First-principles data

RPBE//rev-vdW-DF2 gives NH3_ad + Cl_ad → NH2_ad + HCl_ad on TiSi(210) (Si-terminated, b < c < a) (remark: not checked against measurements) a reaction energy (each species adsorbed separately) of 1.55 eV.